Ni<sub>6</sub>GaSi (No. 123)
functional: r2SCAN meta-GGA
average Bader charge of Ni: -0.15 e
average Bader charge of Ga: 0.46 e
average Bader charge of Si: 0.47 e

KPtSn<sub>3</sub> (No. 107)
functional: r2SCAN meta-GGA
K 3p orbital occupancy per atom: 6.0
E<sub>F</sub>-referenced center of mass of the occupied K 3p partial DOS: -14.61 eV
Pt 5d orbital occupancy per atom: 9.1
E<sub>F</sub>-referenced center of mass of the occupied Pt 5d partial DOS: -3.36 eV
Sn 5s orbital occupancy per atom: 1.6
E<sub>F</sub>-referenced center of mass of the occupied Sn 5s partial DOS: -7.03 eV

BaCa<sub>2</sub>Rh (No. 63)
functional: r2SCAN meta-GGA
magnitude of the Ca quadrupole coupling constant: 1.59 MHz
highest NQR transition frequency for Ca: 0.341 MHz
V<sub>zz</sub> at the Rh nucleus: -5.07 ×10²¹ V/m²
η<sub>Q</sub>(Rh): 0.41

ZnPt<sub>2</sub>Se<sub>3</sub> (No. 164)
functional: r2SCAN meta-GGA
N(E<sub>F</sub>) with SOC: 0.09 per eV per atom

Ru<sub>7</sub>B<sub>3</sub> (No. 186)
functional: r2SCAN meta-GGA
optical absorption per unit volume of a small spherical particle in water between 400 and 700 nm: 11 μm²/μm³
optical absorption per unit volume of a small spherical particle in water between 700 and 1350 nm: 2.3 μm²/μm³

Y<sub>7</sub>Ru<sub>2</sub>Te<sub>2</sub> (No. 44)
functional: r2SCAN meta-GGA
elastic constant C<sub>11</sub>: 116 GPa
elastic constant C<sub>12</sub>: 40.9 GPa
elastic constant C<sub>13</sub>: 53.1 GPa
elastic constant C<sub>22</sub>: 101 GPa
elastic constant C<sub>23</sub>: 41.9 GPa
elastic constant C<sub>33</sub>: 95.8 GPa

InMo<sub>3</sub>Se<sub>3</sub> (No. 176)
functional: r²SCAN+rVV10
magnitude of the Mo quadrupole coupling constant: 3.52 MHz
highest NQR transition frequency for Mo: 0.974 MHz
V<sub>zz</sub> at the Se nucleus: -7.29 ×10²¹ V/m²
η<sub>Q</sub>(Se): 0.69

Na<sub>2</sub>CdSnSe<sub>2</sub>S<sub>2</sub> (No. 5)
functional: HSE06 hybrid DFT
computed lowest direct bandgap: 2.46 eV
computed energy gap including spin-orbit interaction: 2.38 eV
computed minimum direct band gap with spin-orbit coupling: 2.39 eV

KAgH<sub>2</sub> (No. 122)
functional: HSE06 hybrid DFT
computed lowest direct bandgap: 3.91 eV
computed energy gap including spin-orbit interaction: 3.16 eV

CaRuP (No. 129)
functional: r2SCAN meta-GGA
average interband ε₂ between 800 and 2500 nm: 15

LiSO<sub>3</sub>F (No. 12)
functional: r²SCAN+rVV10
m<sub>e</sub>*: 0.65 m0

Ba3Y2O6 (Pbam)
functional: r2SCAN meta-GGA
m<sub>e</sub>*: 0.82 m0

RbCl4F (C2/c)
functional: r²SCAN+rVV10
energy separation between the two highest valence bands: 0.00 eV

ScPd<sub>3</sub>Au<sub>2</sub> (No. 65)
functional: r2SCAN meta-GGA
N(E<sub>F</sub>) with SOC: 0.32 per eV per atom

Fr<sub>2</sub>Hg<sub>3</sub>I<sub>8</sub> (No. 8)
functional: r²SCAN+rVV10
cell volume per atom: 45.0 Å^3/atom

Cr(BF<sub>4</sub>)<sub>2</sub> (No. 15)
functional: r²SCAN+U
m<sub>h</sub>* at 13° from [10−1]: 8.9 m0
m<sub>h</sub>* at 12° from [101]: 25 m0
b-axis hole effective mass: 37 m0

La<sub>2</sub>NiC<sub>4</sub> (No. 72)
functional: r2SCAN meta-GGA
V<sub>zz</sub> at the La nucleus: -2.81 ×10²¹ V/m²
η<sub>Q</sub>(La): 0.74
magnitude of the La quadrupole coupling constant: 14.0 MHz
highest NQR transition frequency for La: 2.82 MHz
V<sub>zz</sub> at the Ni nucleus: -0.87 ×10²¹ V/m²
η<sub>Q</sub>(Ni): 0.62

TiSn (No. 62)
functional: r2SCAN meta-GGA
V<sub>zz</sub> at the Ti nucleus: -0.93 ×10²¹ V/m²
η<sub>Q</sub>(Ti): 0.03
magnitude of the Ti quadrupole coupling constant: 5.56 MHz
highest NQR transition frequency for Ti: 1.19 MHz
V<sub>zz</sub> at the Sn nucleus: 8.71 ×10²¹ V/m²
η<sub>Q</sub>(Sn): 0.21

Au3GaBi2 (Imm2)
functional: r2SCAN meta-GGA
Re(ε) at 633 nm: -23
ε″(633 nm): 29

CsTl<sub>2</sub>AgBr<sub>4</sub> (No. 63)
functional: r²SCAN+rVV10
average Bader charge of Cs: 0.85 e
average Bader charge of Tl: 0.67 e
average Bader charge of Ag: 0.45 e
average Bader charge of Br: -0.66 e

Li<sub>2</sub>NpPuBr<sub>8</sub> (No. 2)
functional: r²SCAN+rVV10
distance between the nearest lithium and bromine atoms: 2.75 Å
distance between the nearest plutonium and bromine atoms: 2.83 Å
distance between the nearest neptunium and bromine atoms: 2.85 Å

Ba<sub>3</sub>PbBi<sub>6</sub>Se<sub>13</sub> (No. 11)
functional: r²SCAN+rVV10
Ba 5p orbital occupancy per atom: 6.0
occupied Ba 5p band center relative to the valence band maximum: -12.63 eV
Pb 6s orbital occupancy per atom: 2.0
occupied Pb 6s band center relative to the valence band maximum: -6.92 eV
Pb 6p orbital occupancy per atom: 1.6
Bi 6s orbital occupancy per atom: 2.0

Sr<sub>3</sub>Cu<sub>2</sub>O<sub>5</sub> (No. 71)
functional: HSE06 hybrid DFT
computed band-gap energy: 2.85 eV

Cu2Al (I4/mmm)
functional: r2SCAN meta-GGA
K<sub>0</sub>: 148 GPa